Computed values

At the r²SCAN+rVV10 level, an inhibitor layer of (dimethylamino)trimethylsilane (bound by SiMe3(NMe2) → SiC5H14N* + ½ H2) on bare tetragonal W2N(001), of the β-Mo2N type (1.46 nm² cell, 0.7 molecules per nm²) (remark: the slab has a lower form) shows a mean C–W bond distance between adsorbate and surface of 2.20 Å, a mean N–W bond distance between adsorbate and surface of 2.36 Å, a mean Bader (QTAIM) charge of a molecule's largest adsorbed fragment of -0.55 e and a dipole moment change per cell with respect to the uninhibited surface (positive end outward = positive) of 0.61 e Å.